Computed values

## wurtzite GaN with Zn on 25% of the cation sites and Ti on 25% of the cation sites, stress-free, one quasi-random Ga24Zn12Ti12N48 cell, single domain
HSE06 results
remark: not checked against measurements
elastic tensor component C11: 297 GPa
elastic tensor component C12: 133 GPa
elastic tensor component C13: 116 GPa
elastic tensor component C33: 290 GPa
elastic tensor component C44: 77 GPa

## HfO2 in space group Pca2₁ (No. 29), (101) film at 0% biaxial strain, single domain, axis 1 the long one and 3 along the polarization as counted from fluorite
LDA results
remark: not checked against measurements
elastic tensor component C11: 434 GPa
elastic tensor component C22: 420 GPa
elastic tensor component C33: 404 GPa
elastic tensor component C23: 141 GPa
elastic tensor component C13: 136 GPa
elastic tensor component C12: 174 GPa

## wurtzite GaN with Sb on 8.33% of the cation sites, stress-free, one quasi-random Ga44Sb4N48 cell, single domain
HSE06 results
remark: not checked against measurements
elastic tensor component C11: 306 GPa
elastic tensor component C12: 114 GPa
elastic tensor component C13: 100 GPa
elastic tensor component C33: 354 GPa
elastic tensor component C44: 89 GPa

## wurtzite-structure GaN with an overall cation-site Sc fraction of 50% and the dopants filling adjacent cation layers along c in turn, stress-free, Ga24Sc24N48 cell, single domain
r²SCAN results
remark: not checked against measurements
elastic tensor component C11: 269 GPa
elastic tensor component C12: 116 GPa
elastic tensor component C13: 117 GPa
elastic tensor component C33: 244 GPa
elastic tensor component C44: 59 GPa

## polar orthorhombic (Pca21) Hf0.5Zr0.5O2 with Sc on 12.5% of the cation sites and compensating vacancies on 3.12% of the O sites, (001) film at +2% biaxial strain, one quasi-random Hf14Zr14Sc4O62 cell, single domain, axis 1 the long one and 3 along the polarization as counted from fluorite
PBEsol results
remark: not checked against measurements
elastic tensor component C11: 245 GPa
elastic tensor component C22: 332 GPa
elastic tensor component C33: 347 GPa
elastic tensor component C23: 104 GPa
elastic tensor component C13: 78 GPa
elastic tensor component C12: 71 GPa

## wurtzite AlN with O on 6.25% of the anion sites and compensating vacancies on 2.08% of the cation sites, (0001) film at +2% biaxial strain, Al47N45O3 cell, single domain
PBEsol results
remark: not checked against measurements
elastic tensor component C11: 329 GPa
elastic tensor component C12: 105 GPa
elastic tensor component C13: 104 GPa
elastic tensor component C33: 278 GPa
elastic tensor component C44: 114 GPa

## polar orthorhombic (Pca21) HfO2 with Si on 12.5% of the cation sites, with the dopants filling adjacent cation planes in turn, normal to the polar phase's a axis, stress-free, Hf28Si4O64 cell, single domain, axis 1 the long one and 3 along the polarization as counted from fluorite
LDA results
remark: not checked against measurements
elastic tensor component C11: 389 GPa
elastic tensor component C22: 391 GPa
elastic tensor component C33: 393 GPa
elastic tensor component C23: 145 GPa
elastic tensor component C13: 131 GPa
elastic tensor component C12: 160 GPa

## polar orthorhombic (Pca21) HfO2 with B on 12.5% of the cation sites and compensating vacancies on 3.12% of the O sites, stress-free, one quasi-random Hf28B4O62 cell, single domain, axis 1 the long one and 3 along the polarization as counted from fluorite
LDA results
remark: not checked against measurements
elastic tensor component C11: 340 GPa
elastic tensor component C22: 317 GPa
elastic tensor component C33: 366 GPa
elastic tensor component C23: 108 GPa
elastic tensor component C13: 116 GPa
elastic tensor component C12: 115 GPa

## cation-codoped polar orthorhombic Hf0.5Zr0.5O2 containing Sc (3.12% of cation sites) and P (3.12% of cation sites), stress-free, one quasi-random Hf15Zr15ScPO64 cell, single domain, axis 1 the long one and 3 along the polarization as counted from fluorite
PBEsol results
remark: not checked against measurements
elastic tensor component C11: 338 GPa
elastic tensor component C22: 354 GPa
elastic tensor component C33: 352 GPa
elastic tensor component C23: 128 GPa
elastic tensor component C13: 111 GPa
elastic tensor component C12: 133 GPa

## polar orthorhombic (Pca21) ZrO2 with La on 6.25% of the cation sites and compensating vacancies on 1.56% of the O sites, (001) film at 0% biaxial strain, one quasi-random Zr30La2O63 cell, single domain, axis 1 the long one and 3 along the polarization as counted from fluorite
r2SCAN+rVV10 results
remark: not checked against measurements
elastic tensor component C11: 340 GPa
elastic tensor component C22: 352 GPa
elastic tensor component C33: 352 GPa
elastic tensor component C23: 120 GPa
elastic tensor component C13: 106 GPa
elastic tensor component C12: 133 GPa

## HfO2 doped with 6.25% W (cation-site basis) in the polar orthorhombic Pca2_1 phase, with 3.12% cation vacancies (cation-site basis) as charge compensation, stress-free, one quasi-random Hf29W2O64 cell, single domain, axis 1 the long one and 3 along the polarization as counted from fluorite
LDA results
remark: not checked against measurements
elastic tensor component C11: 390 GPa
elastic tensor component C22: 379 GPa
elastic tensor component C33: 364 GPa
elastic tensor component C23: 129 GPa
elastic tensor component C13: 121 GPa
elastic tensor component C12: 157 GPa

## Pca2_1 HfO2:(Y,Sc) with 3.12% Y and 3.12% Sc on the cation sublattice and 1.56% charge-compensating V_O on the O sublattice, stress-free, one quasi-random Hf30YScO63 cell, single domain, axis 1 the long one and 3 along the polarization as counted from fluorite
LDA results
remark: not checked against measurements
elastic tensor component C11: 411 GPa
elastic tensor component C22: 403 GPa
elastic tensor component C33: 397 GPa
elastic tensor component C23: 139 GPa
elastic tensor component C13: 135 GPa
elastic tensor component C12: 168 GPa

## cation-codoped polar orthorhombic Hf0.5Zr0.5O2 containing Y (3.12% of cation sites) and Ta (3.12% of cation sites), stress-free, one quasi-random Hf15Zr15YTaO64 cell, single domain, axis 1 the long one and 3 along the polarization as counted from fluorite
HSE06 results
remark: not checked against measurements
elastic tensor component C11: 354 GPa
elastic tensor component C22: 409 GPa
elastic tensor component C33: 399 GPa
elastic tensor component C23: 131 GPa
elastic tensor component C13: 100 GPa
elastic tensor component C12: 136 GPa

## wurtzite GaN with Sc on 45.8% of the cation sites, stress-free, one quasi-random Ga26Sc22N48 cell, single domain
r2SCAN+rVV10 results
remark: not checked against measurements
elastic tensor component C11: 271 GPa
elastic tensor component C12: 145 GPa
elastic tensor component C13: 129 GPa
elastic tensor component C33: 180 GPa
elastic tensor component C44: 78 GPa

## wurtzite AlN with Gd on 8.33% of the cation sites, (0001) film at -2% biaxial strain, one quasi-random Al44Gd4N48 cell, single domain
r2SCAN+rVV10 results
remark: not checked against measurements
elastic tensor component C11: 382 GPa
elastic tensor component C12: 164 GPa
elastic tensor component C13: 121 GPa
elastic tensor component C33: 380 GPa
elastic tensor component C44: 96 GPa

## polar orthorhombic (Pca21) ZrO2 with Ce on 12.5% of the cation sites, with the dopants filling adjacent cation planes in turn, normal to the polar phase's b axis, stress-free, Zr28Ce4O64 cell, single domain, axis 1 the long one and 3 along the polarization as counted from fluorite
HSE06 results
remark: not checked against measurements
elastic tensor component C11: 318 GPa
elastic tensor component C22: 397 GPa
elastic tensor component C33: 395 GPa
elastic tensor component C23: 137 GPa
elastic tensor component C13: 103 GPa
elastic tensor component C12: 127 GPa